formula & system & functional & remark & stable charge with the Fermi level at the VBM of GaN [e] & stable charge with the Fermi level at the CBM of GaN [e] \\
\hline
complex of one nitrogen vacancy and 2 hydrogen atoms near the interface of Si3N4 on the polar surfaces of GaN & 6.0 Å into the GaN from interface 2, the N face, (000-1), of GaN against Si3N4 & HISS & one site in one model; shallow levels aren't counted; its depth differs with its charge & 3 & -1 \\